Tl2SbBi (F-43m) by DFT-HSE06 => calculated electronic band gap 0.00 eV
V2Re7 (P-3m1), -2.4% biaxial strain in the (0001) plane by DFT-r2SCAN => calculated electronic band gap 0.00 eV
Mo2RhAg5 (Amm2) by DFT-HSE06 => calculated electronic band gap 0.00 eV
HfSnS3Se (Cm), -0.8% uniaxial strain along [010] by r²SCAN+D3(BJ) (remark: doubtful: the gap is so narrow that the bands may be crossed or inverted) => calculated electronic band gap 0.06 eV
TaGeW2Si2 (Amm2), at 20 GPa by WC => calculated electronic band gap 0.00 eV
Ga3PNSb (P3m1) by HSEsol => calculated electronic band gap 0.00 eV
cubic CsPbCl3, -2% biaxial strain in the (001) plane by PBEsol+D3(BJ) => calculated electronic band gap 1.50 eV
ordered Ta0.5Nb0.5MnNi2 (P4/mmm) by PBEsol+DMFT => calculated electronic band gap 0.00 eV
Zr2CoSb (P21/m) by optPBE-vdW => calculated electronic band gap 0.00 eV
ordered Mg0.25Hg0.75S0.5Se0.5 (R3m), on the lattice of MgCd3S2Se2 by DFT-r2SCAN => calculated electronic band gap 0.00 eV
SrMoS3 (Pm-3m), at 3 GPa by r²SCAN+SOC => calculated electronic band gap 0.00 eV
NbMo2Se4Te2 (P3m1) by DFT-HSE06 => calculated electronic band gap 0.00 eV
VPdAu (Pmmm) by DFT (LDA) => calculated electronic band gap 0.00 eV
ordered Ga0.75Al0.25As0.75Sb0.25 (R3m), -1.2% biaxial strain in the (0001) plane by SCAN (remark: doubtful: the gap is so narrow that the bands may be crossed or inverted) => calculated electronic band gap 0.06 eV
TeSe (P1), +1% uniaxial strain along [100] by revPBE0 (remark: doubtful: the step to a band edge, which was taken from another method's bands, may not hold here) => calculated electronic band gap 1.84 eV [measured: unstrained Se0.5Te0.5 (alloy, P3121): optical gap = 0.75 eV (approximate, nominal composition, optical absorption)]
BaMg6Li2Au2 (Amm2) by DFT-PBEsol => calculated electronic band gap 0.00 eV